Simulation summary

a free-standing (101) film of 8 cation layers cut from polar orthorhombic (Pmn21) HfO2 (indexed on a 3.4 × 5.1 × 3.8 Å cell, bare, faces named by its polarization as cut) was studied in one-shot HSE06 on r2SCAN+rVV10 orbitals and geometries (remark: not checked against measurements; the film left that phase as it relaxed, and what it became depends on the search), where its excess energy per surface area (mean of both faces, relative to the crystal) equals 1.488 J/m² and its energy relative to the bulk monoclinic (P21/c) phase equals 439.6 meV per cation.